r²SCAN gives BaMoO$_{6}$Sn (P2$_{1}$/m) a theoretical bandgap energy of 3.28 eV.

GW (G0W0@HSE06) predicts that As$_{14}$I$_{2}$MoO$_{2}$Rb$_{10}$S$_{2}$ (P1) (start: HSE06) has a theoretical bandgap energy of 2.22 eV.